{"formula": "fluorinated MgO(111), with 13.1 F per nm²", "case": "reaction Mg* + F* + SiCl4(g) → MgCl* + SiFCl3(g) at a top Mg atom (originally bonded to 3 O and 3 F), 1.22 nm² cell", "xc": "RPBE//r2SCAN+rVV10", "remark": "not checked against measurements", "reaction energy of ligand uptake [eV]": 0.45}